Sr2Ca2Zn in I4/mmm / r²SCAN / CIE L*: 87 / a* value: -4 / CIE b*: 22 / C*: 22
InTe5 in Cm / r²SCAN+rVV10 / plasma frequency ω_p: 4.88 eV / √⟨v_F²⟩: 6.86 ×10⁵ m/s / figure of merit ρ_0λ: 14.8 ×10⁻¹⁶ Ω m² / minimum plasma frequency: 3.93 eV / highest plasma frequency ω_p in any direction: 5.72 eV / ρλ product along the best axis: 11.2 ×10⁻¹⁶ Ω m²
BaLaGaSe4 in P21/m / r²SCAN+rVV10 / V_zz at the Ba nucleus: -5.25 ×10²¹ V/m² / (V_xx − V_yy)/V_zz at the Ba site: 0.51 / magnitude of e²qQ/h at the Ba site: 29.9 MHz / Ba NQR frequency ν_NQR (highest line): 15.6 MHz / V_zz at the La nucleus: -9.34 ×10²¹ V/m² / (V_xx − V_yy)/V_zz at the La site: 0.98
C4H5BrN2S in Pca21 / r²SCAN+rVV10 / mass density: 1.94 g/cc
Fr2NaTmCl6 in Fm-3m / r²SCAN+rVV10 (remark: 4f levels left out) / convex hull distance ΔE_hull: 0.0 meV per atom / mass density: 4.70 g/cc / ΔH_f (incl. SOC): -2.526 eV per atom
SrTaO3 in Imma / r²SCAN / average atomic basin volume of strontium from Bader analysis: 16.4 Å3 / average atomic basin volume of tantalum from Bader analysis: 9.9 Å3 / average atomic basin volume of oxygen from Bader analysis: 13.0 Å3
NaLiPaS3 in P21/m / r²SCAN shifted to the HSE06 gap / index of refraction at 589 nm along a principal axis tilted 29° from a: 2.25 / refractive index (589 nm, 32° from c): 2.50 / refractive index n along [010] at λ = 589 nm: 2.55
SrIrSiO6 in P312 / r²SCAN shifted to the HSE06 gap / refractive index perpendicular to the c axis at 589 nm: 3.26 / refractive index along the c axis at 589 nm: 2.24
LaCeN2I in P21/m / r²SCAN+rVV10 shifted to the HSE06 gap / lowest photon energy with direct absorption coefficient α_dir ≥ 1 μm⁻¹: 2.81 eV / calculated E_onset − E_g: 0.19 eV / lowest photon energy with direct absorption coefficient α_dir ≥ 10 μm⁻¹: 3.00 eV / α_direct at λ = 589 nm: 0.00 per μm / limiting efficiency of a 0.5-micrometre-thick solar cell based on the direct absorption spectrum: 6.5 %
Ba2InAl7 in P-4m2 / r²SCAN / 5p-projected electron count per Ba site in the occupied bands: 5.9 / mean energy of the filled barium 5p states measured from the Fermi level: -13.75 eV / 5s-projected electron count per In site in the occupied bands: 1.1 / mean energy of the filled indium 5s states measured from the Fermi level: -6.05 eV / 5p-projected electron count per In site in the occupied bands: 2.3 / mean energy of the filled indium 5p states measured from the Fermi level: -3.26 eV
BaAg3Zn in P63/mmc / r²SCAN / 400–700 nm absorption cross section per volume of a sphere in water in the small-particle limit: 26 μm²/μm³ / 700–1350 nm absorption cross section per volume of a sphere in water in the small-particle limit: 5.9 μm²/μm³
MgInVO4 in P4122 / r²SCAN+U / magnetic moment: 0.0 μB/atom